{"compound": "orthorhombic Al3B5N8", "space_group": "Imm2", "method": "rev-vdW-DF2", "heat of formation [eV/atom]": -0.9}
{"compound": "monoclinic CoFe", "space_group": "P21/m", "method": "optB88-vdW", "remark": "doubtful: it includes the strain energy of another functional's geometry", "heat of formation [eV/atom]": 0.0}
{"compound": "orthorhombic ZrP2S6", "space_group": "Fdd2", "method": "r²SCAN", "heat of formation [eV/atom]": -0.8}
{"compound": "trigonal PdNiAu2Sn4", "space_group": "P-3m1", "method": "SevenNet-l3i5 (machine-learned potential)", "heat of formation [eV/atom]": -0.3}
{"compound": "hexagonal Hf3GeSn2", "space_group": "P-6m2", "method": "rev-vdW-DF2", "heat of formation [eV/atom]": -0.2}
{"compound": "In4ClBr3", "space_group": "Cmmm", "method": "PET-MAD-S 1.6 (machine-learned potential)", "heat of formation [eV/atom]": -0.8}
{"compound": "orthorhombic ordered Zr0.25Hf0.75Si0.5Ge0.5", "space_group": "Pmm2", "method": "PBEsol", "heat of formation [eV/atom]": -0.6}
{"compound": "rhombohedral K4GaTaCl12", "space_group": "R-3m", "method": "PET-MAD-S 1.6 (machine-learned potential)", "heat of formation [eV/atom]": -1.9}
{"compound": "rutile-type ZrO2", "space_group": "P42/mnm", "method": "LAK", "remark": "doubtful: it includes the strain energy of another functional's geometry", "heat of formation [eV/atom]": -3.8, "observed": "ZrO2 (phase not stated): formation enthalpy = -1080 kJ/mol, or -3.73 eV/atom (298 K)"}
{"compound": "Ga5AsSb4", "space_group": "P4/mmm", "method": "PET-OMAD-S (machine-learned potential)", "heat of formation [eV/atom]": 0.1}
{"compound": "trigonal BiTaC2", "space_group": "P3m1", "method": "LDA", "remark": "doubtful: it includes the strain energy of another functional's geometry", "heat of formation [eV/atom]": 0.8}
{"compound": "orthorhombic ordered Si0.5Sn0.5", "space_group": "Pmma", "method": "rSCAN", "remark": "doubtful: it includes the strain energy of another functional's geometry", "heat of formation [eV/atom]": 0.2}
{"compound": "orthorhombic In4Al2P3As3", "space_group": "Pmm2", "method": "r2SCAN+D3(BJ)", "remark": "doubtful: it includes the strain energy of another functional's geometry", "heat of formation [eV/atom]": -0.4}
{"compound": "orthorhombic Pt2Ge", "space_group": "Pnma", "method": "PBE", "remark": "doubtful: it includes the strain energy of another functional's geometry", "heat of formation [eV/atom]": -0.3}
{"compound": "rhombohedral ordered SnSi1.5Ge0.5C2", "space_group": "R3m", "method": "revPBE", "remark": "doubtful: it includes the strain energy of another functional's geometry", "heat of formation [eV/atom]": 0.5}
{"compound": "orthorhombic TaV2W3", "space_group": "Cmmm", "method": "r²SCAN", "remark": "doubtful: it includes the strain energy of another functional's geometry", "heat of formation [eV/atom]": 0.0}
{"compound": "monoclinic PdNi3Ge2Si2", "space_group": "Pm", "method": "PBEsol", "heat of formation [eV/atom]": -0.5}
{"compound": "Ba2SnGeF12", "space_group": "C2/m", "method": "optB86b-vdW", "remark": "doubtful: it includes the strain energy of another functional's geometry", "heat of formation [eV/atom]": -3.2}
{"compound": "Mn2Fe3CoNi4", "space_group": "P4mm", "method": "PBE", "heat of formation [eV/atom]": 0.0}
{"compound": "rhombohedral SnSb2O4", "space_group": "R-3m", "method": "r2SCAN+D3(BJ)", "heat of formation [eV/atom]": -0.8}
{"compound": "trigonal ordered MgBr1.5I0.5", "space_group": "P3m1", "method": "PBE+D3", "remark": "doubtful: it includes the strain energy of another functional's geometry", "heat of formation [eV/atom]": -1.6}
{"compound": "Pb2Ge3Si3", "space_group": "Cm", "method": "r²SCAN", "remark": "doubtful: it includes the strain energy of another functional's geometry", "heat of formation [eV/atom]": 0.2}
{"compound": "trigonal Ta2NbCo9", "space_group": "P-3m1", "method": "SevenNet-l3i5 (machine-learned potential)", "heat of formation [eV/atom]": -0.2}
{"compound": "trigonal ordered HgS0.5Te0.375Se0.125", "space_group": "P3m1", "method": "PBE+D3(BJ)", "remark": "doubtful: it includes the strain energy of another functional's geometry", "heat of formation [eV/atom]": -0.1}
{"compound": "CuCl2", "space_group": "Fm-3m", "method": "MACE-MPA-0 (machine-learned potential)", "remark": "doubtful: it includes the strain energy of another functional's geometry", "heat of formation [eV/atom]": -0.2, "observed": "CuCl2 (C2/m): formation enthalpy = -0.76 eV/atom (298 K)"}
{"compound": "orthorhombic Cs2AuInCl6", "space_group": "Pmn21", "method": "MACE-MPA-0 (machine-learned potential)", "heat of formation [eV/atom]": -1.4}
{"compound": "cubic W6Ni16Si7", "space_group": "Fm-3m", "method": "PBE", "heat of formation [eV/atom]": -0.4}
{"compound": "hexagonal SiSb", "space_group": "P63/mmc", "method": "r²SCAN", "remark": "doubtful: it includes the strain energy of another functional's geometry", "heat of formation [eV/atom]": 0.4}
{"compound": "tetragonal KTl2AsO4", "space_group": "I-42m", "method": "PBEsol", "heat of formation [eV/atom]": -1.2}
{"compound": "rhombohedral Ge2HfN4", "space_group": "R3m", "method": "PBEsol", "remark": "doubtful", "heat of formation [eV/atom]": -0.5}
{"compound": "orthorhombic Al7PAs6", "space_group": "Imm2", "method": "PBE", "heat of formation [eV/atom]": -0.5}
{"compound": "tetragonal Mo2AuGa", "space_group": "P4/mmm", "method": "revPBE", "heat of formation [eV/atom]": 0.2}